First-principles data

Calculations on GeSi2 (P3m1) (-2.4% biaxial strain in the (11-20) plane) with revPBE yield an energy relative to the unstrained cell of 14.67 meV/atom and a mean in-plane stress, positive in tension of -4.560 GPa.